First-principles data

Task: estimate the DFT-PBEsol result for the (11-20) surface of Ba4SSe3 in R-3m (6.9 Å film).
Answer: electron affinity (EA) 2.45 eV

Q: What does DFT-PBEsol give for Cu4Rh3 in I4/mmm, No. 139?
A: The stiffness matrix element C33 is 229.7 GPa, the stiffness matrix element C44 is 130.3 GPa and the Hill-averaged Poisson ratio is 0.330.

Task: estimate the DFT-r2SCAN result for the (10-10) surface of Al3MnSi2Y3 in P-62m, No. 189 (5.9 Å thick film) (remark: not the ground state).
Answer: total magnetic moment per atom 0.37 Bohr magnetons per atom

Task: estimate the rVV10 result for a two-dimensional (2D) nanosheet of OSSb2Se in C2/m, No. 12 (2 layers thick).
Answer: ionization energy 5.27 eV

Task: estimate the DFT-PBEsol result for Ag3AuCs2Rb2S2Se2 in P1, No. 1 (remark: doubtful: it relaxed to a cell whose proportions differ from the given one's by over 8%).
Answer: electron effective mass m* 0.43 mₑ

Q: What does MACE-MPA-0 (machine-learned potential) give for the (110) surface of Au4MnY in P4/mmm, No. 123 (10.0 Å thick film)?
A: The surface energy γ is 0.68 J/m².

Task: estimate the r2SCAN+SOC result for Sc3SiTe2 in C2/m, No. 12.
Answer: density of electronic states g(E) within roughly 0.4 eV on either side of the Fermi level 0.416 states/eV per atom

Task: estimate the AM05 result for the (100) surface of BaNa2Se4Si in I-42m, No. 121 (11.1 Å thick film) (remark: doubtful: it includes the strain energy of another functional's geometry).
Answer: surface energy γ 0.31 J/m²

Task: estimate the DFT-PBEsol result for the (100) surface of AlCoLa in Pbcm, No. 57 (5.6 Å thick film).
Answer: vacuum work function 2.31 eV

Q: What does DFT-r2SCAN give for the (100) surface of La2Sc2Sb2P in I4/mmm (9.6 Å film)?
A: The mean nearest-neighbor separation is 2.745 Å, the film thickness measured between the outermost atomic centers is 8.027 Å and the minimum nearest-neighbour distance is 2.424 Å.

Q: What does DFT-HSE06 give for HfOZr3 in R-3m, No. 166?
A: The density of electronic states g(E) within roughly 0.4 eV on either side of the Fermi level is 0.579 states/eV per atom.

Task: estimate the DFT-PBEsol result for O12Ti6W in R-3, No. 148.
Answer: ΔH_f -2.79 eV/atom

Task: estimate the DFT-r2SCAN result for the (110) surface of AgSbSn in F-43m, No. 216 (4.8 Å thick film).
Answer: calculated energy gap 0.00 eV

Task: estimate the DFT-PBEsol result for ScPd4Au in Cmmm.
Answer: ΔH_f -0.61 eV/atom

Task: estimate the DFT-HSE06 result for the (100) surface of Ir4Ru in I4/m, No. 87 (15.1 Å thick film) (remark: doubtful: it includes the strain energy of another functional's geometry).
Answer: surface energy γ 3.78 J/m²

Task: estimate the DFT (LDA) result for B2CNi2Y in I4/mmm, No. 139 (remark: doubtful: it includes the strain energy of another functional's geometry).
Answer: ΔH_f -0.57 eV/atom